DFT results

[GGA-PBEsol] Ga2AlBAs4 (P-42m) (remark: without LO-TO splitting): highest zone-center phonon frequency = 529 cm⁻¹
[r2SCAN meta-GGA] GaAl3As4 (Cm) (remark: without LO-TO splitting): highest zone-center phonon frequency = 384 cm⁻¹
[PET-OMat-S (machine-learned potential)] LiTi2C (R3m) (remark: without LO-TO splitting): highest zone-center phonon frequency = 646 cm⁻¹
[PET-OMat-S (machine-learned potential)] hexagonal ZrO, +5.4% shear strain between [0001] and [1-100] (remark: without LO-TO splitting): highest zone-center phonon frequency = 555 cm⁻¹
[r2SCAN meta-GGA] WAlS4 (Cmmm), +1.8% shear strain between [100] and [001] (remark: without LO-TO splitting): highest zone-center phonon frequency = 443 cm⁻¹
[r2SCAN meta-GGA] Sn2SiC (P3m1), -1% uniaxial strain along [0001] (remark: without LO-TO splitting): highest zone-center phonon frequency = 553 cm⁻¹
[GGA-PBEsol] CsBe2BO3F2 (R32) (remark: without LO-TO splitting): highest zone-center phonon frequency = 1282 cm⁻¹
[HSEsol] Fr2AsOCl4F (I4mm) (remark: without LO-TO splitting): highest zone-center phonon frequency = 869 cm⁻¹
[HSE06 hybrid DFT] Rb2PdOSe (Imm2), +1.8% shear strain between [010] and [001] (remark: without LO-TO splitting): highest zone-center phonon frequency = 423 cm⁻¹
[r2SCAN meta-GGA] Sr2Mn2OTe2F2 (I4/mmm), -0.5% uniaxial strain along [110] (remark: without LO-TO splitting): highest zone-center phonon frequency = 356 cm⁻¹
[PET-MAD-S 1.6 (machine-learned potential)] In4Sn2TeS (I-4) (remark: without LO-TO splitting): highest zone-center phonon frequency = 218 cm⁻¹
[r2SCAN meta-GGA] AuPb (P2_1/m) (remark: without LO-TO splitting): highest zone-center phonon frequency = 98 cm⁻¹
[r2SCAN meta-GGA] Ni3O8 (R-3) (remark: not the ground state; without LO-TO splitting): highest zone-center phonon frequency = 934 cm⁻¹
[r2SCAN meta-GGA] Zn7S3Te4 (Imm2) (remark: without LO-TO splitting): highest zone-center phonon frequency = 322 cm⁻¹
[HSE06 hybrid DFT] Ba3GeSn2O9 (P-3m1), on the lattice of Ba3PbSn2O9 (remark: without LO-TO splitting): highest zone-center phonon frequency = 661 cm⁻¹
[MACE-MPA-0 (machine-learned potential)] BaSrZr2O6 (Imm2), on the lattice of BaSrPb2O6 (remark: without LO-TO splitting): highest zone-center phonon frequency = 681 cm⁻¹